Computed values

[PBEsol+DMFT] Heusler MnCo2Sn: largest screened d-shell local moment in the paramagnetic phase = 3.563 Bohr magnetons, largest unscreened (instantaneous) d-shell local moment = 3.711 Bohr magnetons
[GGA-PBEsol] Ag6 La2 Sr1 [No. 191]: heat of formation = -0.25 eV per atom
[r²SCAN] Ag2 Se3 Sn1, (010)-cut slab, roughly 13 Å in thickness, a {110} face of the cubic parent, outermost selenium substituted with tellurium: E_vac − E_F = 4.70 eV
[LDA+U] FePb2C6N6 [P-3], sheet, 1 layer (remark: doubtful): calculated minimum direct energy gap = 4.071 eV